{"compound": "HfZrO4", "space_group": "Pmmn", "method": "GGA-PBE", "average electron effective mass [m0]": 0.99}
{"compound": "NiPd", "space_group": "Imma", "method": "EAM (force field)", "B_0 [GPa]": 155}
{"compound": "TiHfN", "space_group": "Pmn21", "method": "GGA-PBEsol", "atomic volume [Å3/atom]": 13.5}
{"compound": "MoS2", "space_group": "P21/m", "method": "r2SCAN+D3(BJ)", "density of states within about 0.4 eV of the Fermi energy [states/eV per atom]": 0.289}
{"compound": "SbTe", "space_group": "P63/mmc", "method": "MS2", "remark": "doubtful", "density of states within about 0.2 eV of the Fermi energy [states/eV per atom]": 0.705}
{"compound": "Sn5O6", "space_group": "P21/c", "system": "-1% uniaxial strain along [001]", "method": "PBE+D3(BJ)", "cell length a [Å]": 13.45, "b [Å]": 4.915, "cell parameter along the c axis [Å]": 5.804, "mass density [g/cm3]": 5.973, "average distance from each atom to its closest neighbor [Å]": 2.090, "smallest first-neighbour distance of tin [Å]": 2.084}
{"compound": "Zr2Si", "space_group": "I4/mcm", "system": "ε_biax = +4.5% in the (001) plane, all other strains zero", "method": "LDA", "density of states within about 0.2 eV of the Fermi energy [states/eV per atom]": 0.500}
{"compound": "zinc-blende NbN", "space_group": "F-43m", "method": "GGA-PBEsol", "density of states within about 0.2 eV of the Fermi energy [states/eV per atom]": 0.668, "total energy with respect to the NaCl-type structure [meV per atom]": 330.6}